First-principles data

ωB97X-D3(BJ) run on gaseous WCl5(OMe2)⁺, singlet, cation of: pentachloro(dimethyl ether)tungsten finished: largest ∠Cl–W–O = 179 degrees